Task: estimate the r2SCAN+U result for MnTiSiO5 (No. 15).
Answer: mass density 3.98 g/cc and energy above the lowest-energy combination of other phases 36 meV/atom

Q: What does r2SCAN+rVV10 give for Zn3BeSe4 (No. 215)?
A: The mass density is 5.15 g/cc, the energy above the lowest-energy combination of other phases is 16 meV/atom and the E_coh per atom is 3.31 eV/atom.